First-principles data

[r²SCAN] Ni2Al3 [P-3m1], In migration by the vacancy mechanism, starting from In on Ni's site and a vacancy of Ni, whose lowest pair has In moved to Al's site (remark: this method missed its lab check; an upper bound): activation energy of diffusion at a fixed vacancy concentration = 1.75 eV